- CrB-type YGe, dilute limit of P doping: r2SCAN meta-GGA (remark: it replaces Ge; with a chemical potential of -0.73 eV for the replaced atom) solution energy relative to the elemental solute -1.40 eV
- Ti4ON3 (Pm-3m), dilute Cu solute: r2SCAN meta-GGA (remark: it replaces Ti; with a chemical potential of -1.0 eV for the replaced atom) solution energy relative to the elemental solute 2.65 eV
- cubic Mn (P4132, cubic), dilute limit of Si doping: r2SCAN meta-GGA (remark: it replaces Mn) solution energy relative to the elemental solute -0.75 eV, change in volume on solute incorporation -8.9 Å³ per solute atom
- orthorhombic ScTi2N3 (Immm, orthorhombic), dilute limit of Si doping: r2SCAN meta-GGA (remark: it replaces Sc; with a chemical potential of -3.35 eV for the replaced atom) solution energy relative to the elemental solute 1.13 eV